Q: What does PBE0-D3(BJ)//ωB97X-D3(BJ) give for e + Ir(SiH3)(CO)3 → CO + Ir(SiH3)(CO)2+ + 2e (dissociative ionization, gas phase) (remark: not checked against measurements)?
A: The thermochemical reaction threshold ΔE(0 K) is 9.93 eV.

Q: What does B2GP-PLYP-D3(BJ)//ωB97X-D3(BJ) give for the gas-phase dissociative electron attachment e⁻ + ZnMeBr → ZnBr⁻ + CH3 (remark: not checked against measurements)?
A: The thermochemical reaction threshold ΔE(0 K) is 0.88 eV.

Q: What does PBE0-D3(BJ)//ωB97X-D3(BJ) give for the gas-phase dissociative ionization e⁻ + AsO2(OH) → AsO2 + OH⁺ + 2 e⁻ (remark: not checked against measurements)?
A: The thermochemical reaction threshold ΔE(0 K) is 16.02 eV.

Task: estimate the ωB97M-V//ωB97X-D3(BJ) result for the process CF(g) + e⁻ → C⁺(g) + F(g) + 2e⁻ (remark: not checked against measurements).
Answer: thermochemical reaction threshold ΔE(0 K) 17.04 eV

Q: What does r2SCAN-D4//ωB97X-D3(BJ) give for the gas-phase electron-impact dissociative ionization e + GeOCl → GeCl⁺ + O + 2e (remark: not checked against measurements)?
A: The thermochemical reaction threshold ΔE(0 K) is 11.77 eV.

Task: estimate the r2SCAN-D4//ωB97X-D3(BJ) result for the gas-phase dissociative electron attachment e⁻ + CH3CHFCH3 → iPr⁻ + F (parent molecule: 2-fluoropropane) (remark: not checked against measurements).
Answer: thermochemical reaction threshold ΔE(0 K) 5.13 eV

Task: estimate the PBE0-D3(BJ)//ωB97X-D3(BJ) result for the gas-phase dissociative ionization e⁻ + RuBr2(CO)2 → RuBr(CO)2⁺ + Br + 2 e⁻ (remark: not checked against measurements).
Answer: thermochemical reaction threshold ΔE(0 K) 11.17 eV

Task: estimate the ωB97M-V//ωB97X-D3(BJ) result for the gas-phase EI fragmentation pathway MnOF + e⁻ → MnO + F⁺ + 2e⁻ (remark: not checked against measurements; spin-contaminated).
Answer: thermochemical reaction threshold ΔE(0 K) 22.36 eV

Q: What does r2SCAN-D4//ωB97X-D3(BJ) give for the gas-phase dissociative ionization e⁻ + Mo(CO)5(PMe3) → Mo(CO)5⁺ + PMe3 + 2 e⁻ (remark: not checked against measurements)?
A: The thermochemical reaction threshold ΔE(0 K) is 10.47 eV.

Task: estimate the ωB97M-V//ωB97X-D3(BJ) result for the gas-phase dissociative electron attachment e⁻ + GeMeI2 → GeMeI + I⁻ (remark: not checked against measurements).
Answer: thermochemical reaction threshold ΔE(0 K) -1.58 eV

Task: estimate the PBE0-D3(BJ)//ωB97X-D3(BJ) result for the gas-phase electron-impact dissociative ionization e + BF2Br → BFBr⁺ + F + 2e (remark: not checked against measurements).
Answer: thermochemical reaction threshold ΔE(0 K) 14.79 eV

Q: What does PBE0-D3(BJ)//ωB97X-D3(BJ) give for the gas-phase ion-pair formation e⁻ + IrCp(C2H4)(CO) → IrCp(CO)⁻ + C2H4⁺ + e⁻ (remark: not checked against measurements)?
A: The thermochemical reaction threshold ΔE(0 K) is 11.36 eV.

Q: What does PBE0-D3(BJ)//ωB97X-D3(BJ) give for the gas-phase dissociative electron attachment e⁻ + Co(MeCp)H → Co(MeCp) + H⁻ (remark: not checked against measurements)?
A: The thermochemical reaction threshold ΔE(0 K) is 2.42 eV.

Q: What does B2GP-PLYP-D3(BJ)//ωB97X-D3(BJ) give for the gas-phase ion-pair formation e⁻ + Ta(NEtMe)3 → Ta(NEtMe)2⁺ (rearranged) + NEtMe⁻ + e⁻ (remark: not checked against measurements; a ground state's spin is unsure)?
A: The thermochemical reaction threshold ΔE(0 K) is 8.68 eV.

Task: estimate the ωB97M-V//ωB97X-D3(BJ) result for the F⁻ + CF2BrCF2⁺ ion-pair channel of gas-phase C2F5Br under electron impact (parent molecule: bromopentafluoroethane) (remark: not checked against measurements).
Answer: thermochemical reaction threshold ΔE(0 K) 10.65 eV

Task: estimate the PBE0-D3(BJ)//ωB97X-D3(BJ) result for the H⁻ + BHI⁺ ion-pair channel of gas-phase BH2I under electron impact (remark: not checked against measurements).
Answer: thermochemical reaction threshold ΔE(0 K) 11.08 eV

Task: estimate the r2SCAN-D4//ωB97X-D3(BJ) result for the loss of F⁻ from CoF2(NH2) on gas-phase electron attachment to leave neutral CoF(NH2) (remark: not checked against measurements; an electronic state is unsure).
Answer: thermochemical reaction threshold ΔE(0 K) 0.59 eV

Task: estimate the r2SCAN-D4//ωB97X-D3(BJ) result for the gas-phase ion-pair formation e⁻ + In(allyl)3 → In(allyl)2⁺ + allyl⁻ + e⁻ (remark: not checked against measurements).
Answer: thermochemical reaction threshold ΔE(0 K) 7.33 eV

Task: estimate the CCSD(T)//ωB97X-D3(BJ) result for CuI(g) + e⁻ → Cu⁻(g) + I(g) (remark: not checked against measurements; includes a large, rough spin-orbit shift).
Answer: thermochemical reaction threshold ΔE(0 K) 1.55 eV

Q: What does B2GP-PLYP-D3(BJ)//ωB97X-D3(BJ) give for the gas-phase electron-impact dissociative ionization e + TeO2Cl2 → TeOCl2⁺ + O + 2e (remark: not checked against measurements)?
A: The thermochemical reaction threshold ΔE(0 K) is 12.33 eV.

Q: What does CCSD(T)//ωB97X-D3(BJ) give for the gas-phase dissociative ionization e⁻ + MeOCH2CH2OMe → CH3OCH2CH2O⁺ (as loosely held pieces) + CH3 + 2 e⁻ (parent molecule: 1,2-dimethoxyethane)?
A: The thermochemical reaction threshold ΔE(0 K) is 9.08 eV.

Task: estimate the B2GP-PLYP-D3(BJ)//ωB97X-D3(BJ) result for the gas-phase dissociative ionization e⁻ + OsMe2 → OsMe⁺ + CH3 + 2 e⁻ (remark: not checked against measurements).
Answer: thermochemical reaction threshold ΔE(0 K) 10.53 eV

Q: What does r2SCAN-D4//ωB97X-D3(BJ) give for the gas-phase ion-pair formation e⁻ + Mo(CO)2(PMe3) → Mo(CO)(PMe3)⁻ + CO⁺ + e⁻ (remark: not checked against measurements; a ground state's spin is unsure)?
A: The thermochemical reaction threshold ΔE(0 K) is 16.05 eV.

Task: estimate the ωB97M-V//ωB97X-D3(BJ) result for the gas-phase ion-pair formation e⁻ + CoCp(CO) → Co(CO)⁺ + Cp⁻ + e⁻ (remark: not checked against measurements; unsure, as CCSD(T) disagrees).
Answer: thermochemical reaction threshold ΔE(0 K) 8.65 eV